CrInO$_{2}$ (space group R-3m, No. 166) by rMS-RPBEl → density of states within about 0.4 eV of the Fermi energy 0.197 states/eV per atom, spin polarisation in the vicinity of the Fermi level 65.37 %, maximum site-projected spin moment 2.864 Bohr magnetons
In$_{5}$Zr$_{4}$Sc (space group P4/mmm, No. 123), V$_{In}^{0}$ (site 2 of 3), 40-atom cell by r²SCAN → density of states within about 0.4 eV of the Fermi energy 0.664 states/eV per atom
CoMg$_{4}$ (space group I4/m, No. 87) by PBEsol → density of states within about 0.4 eV of the Fermi energy 0.556 states/eV per atom
Hf2ZnAl3 (space group R-3m) by r²SCAN → density of states within about 0.4 eV of the Fermi energy 0.403 states/eV per atom
Zn$_{3}$Zr (space group Pm-3m, No. 221), W$_{Zr}$, 1 in 8 by optB88-vdW → density of states within about 0.4 eV of the Fermi energy 0.589 states/eV per atom
MoFr$_{2}$Cl$_{6}$ (space group Fm-3m, No. 225), V$_{Mo}^{0}$, 36-atom cell by r²SCAN+D3(BJ) → density of states within about 0.4 eV of the Fermi energy 0.697 states/eV per atom, spin polarisation in the vicinity of the Fermi level 68.17 %, M$_{tot}$ per cell 2.002 Bohr magnetons, maximum site-projected spin moment 0.866 Bohr magnetons
cubic FeBaO$_{3}$, Sn$_{Fe}$, 1 in 8 by PBEsol → density of states within about 0.4 eV of the Fermi energy 0.261 states/eV per atom, spin polarisation in the vicinity of the Fermi level -23.46 %, M$_{tot}$ per cell 24.82 Bohr magnetons, maximum site-projected spin moment 2.802 Bohr magnetons
Ca2Ag5Zn5 (space group Pmmm), Sr substituting for Ca (next to 10 Ag and 8 Zn), 1 in 4 by HSE06 → density of states within about 0.4 eV of the Fermi energy 0.372 states/eV per atom
Ga$_{2}$Pd$_{2}$SrBa (space group P-3m1, No. 164) by HISS → density of states within about 0.4 eV of the Fermi energy 0.589 states/eV per atom
Ga$_{4}$Au$_{3}$La$_{2}$Mg (space group P-4m2, No. 115) by PBEsol → density of states within about 0.4 eV of the Fermi energy 0.517 states/eV per atom
BiIn$_{4}$AgNi$_{6}$ (space group Imm2, No. 44) by HSEsol → density of states within about 0.4 eV of the Fermi energy 0.340 states/eV per atom
Bi$_{2}$AsSe (space group R-3m, No. 166) by LAK → density of states within about 0.4 eV of the Fermi energy 0.538 states/eV per atom
VRh (space group P4/mmm), Nb substituting for Rh, 1 in 16 by PBEsol → density of states within about 0.4 eV of the Fermi energy 1.020 states/eV per atom
Ga$_{3}$Ba$_{2}$Si (space group Fmmm, No. 69), Ge$_{Si}$, 1 in 4 by PBEsol → density of states within about 0.4 eV of the Fermi energy 0.518 states/eV per atom
LaCoAl6 (space group P4/mmm), Zn substituting for Al (5-fold site), 1 in 24 by PBEsol → density of states within about 0.4 eV of the Fermi energy 0.408 states/eV per atom
CoHfSi (space group Pnma, No. 62), W$_{Hf}$, 25% W by PBEsol → density of states within about 0.4 eV of the Fermi energy 0.608 states/eV per atom
NbTa$_{3}$C$_{2}$N$_{2}$ (space group Pmm2, No. 25) by N12 → density of states within about 0.4 eV of the Fermi energy 0.523 states/eV per atom
Ag6InSn (space group P-6m2), Sb substituting for Sn, 1 in 6 by PBEsol → density of states within about 0.4 eV of the Fermi energy 0.285 states/eV per atom
AlWNb$_{2}$C$_{2}$ (space group P3m1, No. 156), V$_{Nb}^{0}$ (site 4 of 4), 48-atom cell by vdW-DF-C09 → density of states within about 0.4 eV of the Fermi energy 0.393 states/eV per atom
YAg2Si2 (space group I4/mmm), neutral N interstitial, 25-atom cell by r²SCAN → density of states within about 0.4 eV of the Fermi energy 0.223 states/eV per atom
CrWTa$_{4}$ (space group P4/mmm, No. 123), V$_{Ta}^{0}$ (next to 1 Cr, 9 Ta and 4 W), 24-atom cell by r²SCAN → density of states within about 0.4 eV of the Fermi energy 0.956 states/eV per atom, spin polarisation in the vicinity of the Fermi level -12.99 %, M$_{tot}$ per cell 2.866 Bohr magnetons, maximum site-projected spin moment 1.879 Bohr magnetons
AlZn$_{3}$Cu$_{4}$Ca$_{2}$ (space group P-4m2, No. 115), V$_{Zn}^{0}$ (5-fold site), 30-atom cell by HSE06 → density of states within about 0.4 eV of the Fermi energy 0.351 states/eV per atom
NbAu2 (space group P6/mmm), Ti substituting for Au, 1 in 18 by HSE06 → density of states within about 0.4 eV of the Fermi energy 0.373 states/eV per atom, spin polarisation in the vicinity of the Fermi level 16.48 %, maximum site-projected spin moment 0.927 Bohr magnetons
AgCo$_{4}$Hf (space group F-43m, No. 216), N$_{i}^{0}$, 24-atom cell by PBEsol → density of states within about 0.4 eV of the Fermi energy 1.179 states/eV per atom, spin polarisation in the vicinity of the Fermi level -48.84 %, M$_{tot}$ per cell 14.32 Bohr magnetons, maximum site-projected spin moment 1.264 Bohr magnetons